H/Si0.5Ge0.5(100)-(2×1) with 1 H on every dimer atom, reaction Si-H* + HfCl4 → Si-HfCl3* + HCl (ligand exchange on a hydrogen-ended surface), 1.22 nm² slab cell
functional: transition-state theory on rev-vdW-DF2//r2SCAN+rVV10
remark: not checked against measurements; one random arrangement of the alloy; the products lie above the transition state
log10 of the rate constant of crossing the barrier in s⁻¹ (from the adsorbed state, 300 °C): -0.5
log10 of the rate constant of crossing the barrier in s⁻¹ (from the adsorbed state, 400 °C): 1.6

W(110) with 0.9 Cl per nm² on its terrace, etch step *W + *Cl → WCl(g) (the W is an adatom, and takes Cl from the terrace), 1.13 nm² cell
functional: transition-state theory on rev-vdW-DF2//r2SCAN+rVV10
remark: not checked against measurements; a higher saddle may lie on the way; the products lie above the transition state
log10 of the rate constant of crossing the barrier in s⁻¹ (25 °C): 3.8
log10 of the rate constant of crossing the barrier in s⁻¹ (250 °C): 7.9
log10 of the rate constant of crossing the barrier in s⁻¹ (600 °C): 10.0